According to HSE06-D3//r2SCAN+rVV10, NF3 adsorbed on the clean, buckled-dimer Si(100)-p(2×2) surface (coverage 0.85 per nm², reacted: split into N (on Si) and 3 × F (on Si), 3 F-N bonds opened) (remark: the same calculation in r2SCAN+rVV10 missed its lab check; other products may be lower) has an adsorption energy of the reacted state relative to the gas-phase molecule (negative if exothermic) of -13.02 eV.
At the RPBE-D3//r2SCAN+rVV10 level, atomic O adsorbed on α-cristobalite SiO2(101) with 4.9 OCH3 per nm² (coverage 0.61 per nm², reacted: OH (with H from the surface, on C)) (remark: not checked against measurements) shows an adsorption energy of the reacted state relative to the gas-phase molecule (negative if exothermic) of -4.73 eV and a reactive adsorption energy (against half a free O2 molecule) of -1.83 eV.